Calculated properties

Within r2SCAN, a neutral I_i center in Sr4GeTeI2 (space group P2/m, #10) (cell size N_atoms = 32) is found to have a max. displacement of host atoms of 0.966 Å.
A neutral S interstitial in Ga2SSe2 (space group I41md) (50-atom cell) was studied in r2SCAN, where its max. displacement of host atoms equals 1.016 Å.
A neutral F_i center in KSnFBr2 (space group P2_1/m, #11) (cell size N_atoms = 30) was studied in r2SCAN+D3(BJ), where its max. displacement of host atoms equals 0.794 Å.
A neutral Pt interstitial in LaPt4Ge12 (space group Im-3) (34-atom cell) was studied in r2SCAN, where its max. displacement of host atoms equals 0.587 Å.
A neutral N_i center in Mg2Sc6C (magnesium scandium carbide) (space group Fm-3m, #225) (cell size N_atoms = 36) was studied in r2SCAN, where its max. displacement of host atoms equals 0.093 Å.
Within r2SCAN, a neutral C_i center in Sc14HfTi intermetallic (space group Amm2, #38) (cell size N_atoms = 32) is found to have a max. displacement of host atoms of 0.116 Å.
A neutral H_i center in YPdAs2 (yttrium palladium arsenide) (space group C2/m, #12) (cell size N_atoms = 32) was studied in r2SCAN, where its max. displacement of host atoms equals 0.345 Å.
A neutral Zn_i center in cubic spinel CdIn2O4 (cell size N_atoms = 28) was studied in PBEsol, where its max. displacement of host atoms equals 1.509 Å.
A neutral Cs interstitial in CsGaH4 (space group Pnma) (48-atom cell) was studied in r2SCAN, where its max. displacement of host atoms equals 1.581 Å.
A neutral Ca_Cu center in CaMg2Cu2 intermetallic (space group I4/mmm, #139) (cell size N_atoms = 25) was studied in r2SCAN, where its max. displacement of host atoms equals 0.568 Å.
A neutral B_Ru center in Mg3Ru3Ga2B (magnesium ruthenium gallium boride) (space group P-62m, #189) (cell size N_atoms = 27) was studied in r2SCAN, where its max. displacement of host atoms equals 0.338 Å.
A neutral H_i center in In3AlSb4 (indium aluminum antimonide) (space group P-1, #2) (cell size N_atoms = 32) was studied in r2SCAN, where its max. displacement of host atoms equals 0.339 Å.
The neutral vanadium self-interstitial in ScVP2O8 (space group C2/m, #12) (cell size N_atoms = 36) was studied in r2SCAN, where its max. displacement of host atoms equals 0.192 Å.
A neutral O_i center in ScAl3N4 (scandium aluminum nitride) (space group Amm2, #38) (cell size N_atoms = 64) was studied in HSE06, where its max. displacement of host atoms equals 0.770 Å.
A neutral F_i center in In3PAs2 (space group P6_3mc, #186) (cell size N_atoms = 36) was studied in r2SCAN, where its max. displacement of host atoms equals 0.232 Å.
A neutral C interstitial in Y4SnBi2 (space group I-42d) (28-atom cell) was studied in r2SCAN, where its max. displacement of host atoms equals 0.629 Å.